{"compound": "tetragonal K₃Zn₂HF₆", "space_group": "I4/mmm", "method": "r2SCAN", "volume [Å³/atom]": 14}
{"compound": "tetragonal SbCl₄F", "space_group": "I4̄", "method": "r2SCAN+rVV10", "field gradient Vzz (Sb) [×10²¹ V/m²]": -14.7, "field gradient's asymmetry (Sb)": 0.88, "quadrupole coupling size (Sb) [MHz]": 193, "highest NQR line (Sb) [MHz]": 52.1, "field gradient Vzz (F) [×10²¹ V/m²]": 19.1, "field gradient's asymmetry (F)": 0.10}